Calculations on chlorine transfer to the surface (WCl6* → WCl5* + Cl*) on tetragonal WSi2(112) with Si termination and an initial Si adatom density of 14.5 nm⁻² (simulation cell of 1.24 nm² in the surface plane) with rev-vdW-DF2 (remark: the layer rearranges into a lower form than its reference; the search may have missed a lower arrangement of the layer) yield a W-Cl bond length in the transition state (breaking bond) of 3.26 Å, a magnitude of the imaginary frequency at the transition state in the rigid-slab approximation of 28 1/cm, a transition-state net Bader charge of the adsorbate of -1.30 e and a ZPE correction to Ea,fwd of 0.00 eV.